r²SCAN+rVV10//rev-vdW-DF2 run on AlI on the Al-terminated (10-11) surface of Ni2Al3 (remark: the same calculation in rev-vdW-DF2 missed its lab check) finished: Ead (negative = bound) = -2.72 eV, formation energy relative to Al(s), HI(g) and H2(g) = -1.86 eV
rev-vdW-DF2 run on CH3CH2I adsorbed on Ru(0001) already carrying 4.9 C2H5 adsorbates per square nanometre, in-plane cell area 1.02 nm² (remark: this method missed its lab check on clean surfaces; the layer has a lower arrangement that the search missed; the search may have missed a lower arrangement of the layer) finished: Ead (negative = bound) = -0.84 eV, adsorption energy difference from the bare surface (positive if weaker) = 0.59 eV
rev-vdW-DF2//r²SCAN+rVV10 run on EtSH adsorbed on graphite(0001), adsorbed without dissociation, 0.77/nm² (remark: not checked against measurements) finished: energy of adsorption, negative when adsorption is favorable = -0.34 eV
RPBE-D3//r²SCAN+rVV10 run on SiH(NMe2)3 adsorbed on amorphous HfO2 with 6.7 F per nm², coverage 0.84 per nm², intact (remark: not checked against measurements; one small patch, and a learned potential made the glass; the surface is metastable, as it has a lower form) finished: energy of adsorption, negative when adsorption is favorable = -1.63 eV
rev-vdW-DF2 run on N2H4 adsorbed on Ir(211) already carrying 1.8 CH2CHCH2 adsorbates per square nanometre, in-plane cell area 1.09 nm² (remark: this method missed its lab check on clean surfaces) finished: Ead (negative = bound) = -1.58 eV, adsorption energy difference from the bare surface (positive if weaker) = 0.50 eV
RPBE-D3//r²SCAN+rVV10 run on Mo(CO)6 adsorbed on Si(100)-(2×1), with one NH2 and one H on each dimer, and every NH2 on the same side of the row, coverage 0.85 per nm², intact (remark: not checked against measurements) finished: energy of adsorption, negative when adsorption is favorable = -0.43 eV
optB88-vdW//rev-vdW-DF2 run on atomic chlorine on the silicon-terminated (112) face of tetragonal MoSi2 precovered with iodine at 5.6 atoms/nm², in-plane cell area 1.24 nm² (remark: the same calculation in rev-vdW-DF2 missed its lab check on clean surfaces; the surface itself rearranges; the search may have missed a lower arrangement of the layer) finished: Ead (negative = bound) = -2.97 eV, adsorption energy difference from the bare surface (positive if weaker) = 0.80 eV
HSE06-D3//r²SCAN+rVV10 run on GaMe3 adsorbed on bare anatase TiO2(001), adsorbed without dissociation, 0.78/nm² (remark: not checked against measurements; partly dissociated, with a bond stretched by over 18%; the real surface's reconstruction is left out; the surface is metastable, as it has a lower form; a bond of the surface opens) finished: energy of adsorption, negative when adsorption is favorable = -2.00 eV
RPBE-D3//r²SCAN+rVV10 run on SiMe2(NMe2)2 adsorbed on bare β-Si3N4(0001), adsorbed without dissociation, 0.67/nm² (remark: not checked against measurements; the surface is metastable, as it has a lower form; at best metastable, as a reacted form is lower in r2SCAN+rVV10) finished: energy of adsorption, negative when adsorption is favorable = -3.07 eV
rev-vdW-DF2 run on SiH4 adsorbed on the (211) surface of rhodium precovered with 1.7 hfac per nm², 1.78 nm² cell, hfac: hexafluoroacetylacetonate (remark: this method missed its lab check on clean surfaces; an adsorbed state may be short-lived; only a state on top of the layer, and a chemisorbed one may have been missed; it may split as it lands; the layer has a lower arrangement that the search missed) finished: Ead (negative = bound) = -0.28 eV
r²SCAN+rVV10 run on acetic acid adsorbed on AlN(0001), with OH on three in four of the top Al atoms and H2O on the rest, adsorbed without dissociation, 1.00/nm² (remark: not checked against measurements; the slab has an unscreened polarization field; the surface is metastable, as it has a lower form; at best metastable, as a reacted form is lower in r2SCAN+rVV10) finished: energy of adsorption, negative when adsorption is favorable = -0.93 eV
RPBE//rev-vdW-DF2 run on CH4 adsorbed on Mo(321) precovered with 7.2 CH3 per nm², 1.11 nm² cell (remark: the same calculation in rev-vdW-DF2 missed its lab check on clean surfaces; the search may have missed a lower arrangement of the layer) finished: Ead (negative = bound) = 0.10 eV, adsorption energy difference from the bare surface (positive if weaker) = -0.01 eV
HSE06-D3//r²SCAN+rVV10 run on CoCp2 adsorbed on hydroxylated bixbyite Y2O3(111), with 3.1 bridging OH per nm², coverage 0.52 per nm², intact (remark: not checked against measurements) finished: energy of adsorption, negative when adsorption is favorable = -1.13 eV
r²SCAN+rVV10//rev-vdW-DF2 run on H2 on the Si-terminated tetragonal WSi2(112) surface at an initial F coverage of 7.2 atoms/nm², in-plane cell area 1.24 nm² (remark: the same calculation in rev-vdW-DF2 missed its lab check on clean surfaces; the surface itself rearranges; may include a further rebuilding of the surface) finished: Ead (negative = bound) = -0.09 eV, adsorption energy difference from the bare surface (positive if weaker) = -0.03 eV
r²SCAN+rVV10//rev-vdW-DF2 run on TiBr4 adsorbed on Al-terminated γ-TiAl(110) precovered with 3.7 CH3CH(CH2)CH3 per nm², in-plane cell area 1.37 nm² (remark: the same calculation in rev-vdW-DF2 missed its lab check on clean surfaces; the surface itself rearranges; the energy of spin polarization is rev-vdW-DF2's; the program warned about an electronic state; an adsorbed state may be short-lived; may include a further rebuilding of the surface; the slab's lower magnetic state isn't used) finished: Ead (negative = bound) = -0.43 eV
HSE06-D3//r²SCAN+rVV10 run on EtOH adsorbed on fluorinated α-Al2O3(1-102), with 8.2 terminal F and 8.2 bridging F per nm², adsorbed without dissociation, 0.82/nm² (remark: not checked against measurements; the surface is metastable, as it has a lower form; a bond of the surface opens) finished: energy of adsorption, negative when adsorption is favorable = -2.22 eV